With r²SCAN, we obtain for Ca4AuSnN2 (Amm2) a hyperbolic window width of 0.91 eV and an average imaginary part of the interband relative permittivity (800–2500 nm) of 7.2. Calculations on Ba3CrSn2O9 (C2/m) with r2SCAN+U yield a mean Bader atomic volume of barium of 20.9 Å³, a mean Bader atomic volume of chromium of 7.0 Å³, a mean Bader atomic volume of tin of 9.5 Å³ and a mean Bader atomic volume of oxygen of 12.5 Å³. Calculations on BaSrCa2Ni (P4/mmm) with r²SCAN yield an intraband plasma frequency of 2.91 eV, a root-mean-square Fermi velocity of 4.34 ×10⁵ m/s and a ρ0 × λ of 26.5 ×10⁻¹⁶ Ω m². With r²SCAN, we obtain for vanadium monosulfide (VS) (P-6m2) an elastic stiffness constant C11 of 270 GPa, an elastic stiffness constant C12 of 56.7 GPa, an elastic stiffness constant C13 of 46.0 GPa, an elastic stiffness constant C33 of 371 GPa and an elastic stiffness constant C44 of 126 GPa. Calculations on CaYAg10 (Pmmm) with r²SCAN yield an average partial charge on calcium by Bader partitioning of 1.46 e, an average partial charge on yttrium by Bader partitioning of 1.77 e and an average partial charge on silver by Bader partitioning of -0.32 e. With r²SCAN, we obtain for Cu3NbTeSe3 (R3m) a linear pressure coefficient of Eg of -20.3 meV/GPa, a calculated ∂Eg/∂(ln V) of 0.77 eV, a calculated dE_g^dir/d ln V of 0.97 eV and a bulk modulus B of 37.7 GPa. With r2SCAN+rVV10, we obtain for Cs3Na2CuAs2 (P6_3/mmc) an average partial charge on cesium by Bader partitioning of 0.62 e, an average partial charge on sodium by Bader partitioning of 0.78 e, an average partial charge on copper by Bader partitioning of -0.19 e and an average partial charge on arsenic by Bader partitioning of -1.62 e. With r²SCAN, we obtain for Ca2NiRhGe4 (Amm2) an average partial charge on calcium by Bader partitioning of 1.37 e, an average partial charge on nickel by Bader partitioning of -0.48 e, an average partial charge on rhodium by Bader partitioning of -0.96 e and an average partial charge on germanium by Bader partitioning of -0.33 e. With r²SCAN, we obtain for MgPtAl3 (P21/m) a density of states at the Fermi energy of 0.37 per eV per atom. With r2SCAN+U, we obtain for MnGe(SO4)3 (R3c) a nearest-neighbour bond length d(S–O) of 1.44 Å, a nearest-neighbour bond length d(Ge–O) of 1.88 Å and a nearest-neighbour bond length d(Mn–O) of 2.14 Å. Calculations on TiTaNiAu (P4mm) with r²SCAN yield an average imaginary part of the interband relative permittivity (800–2500 nm) of 24. Calculations on Pt4Ag (R-3m) with r²SCAN yield an intraband plasma frequency of 6.62 eV, a root-mean-square Fermi velocity of 4.52 ×10⁵ m/s, a ρ0 × λ of 6.06 ×10⁻¹⁶ Ω m², a minimum plasma frequency of 4.65 eV, a ħω_p (max) of 7.41 eV and a product of bulk resistivity and mean free path (ρ0λ) along the optimal axis of 4.84 ×10⁻¹⁶ Ω m².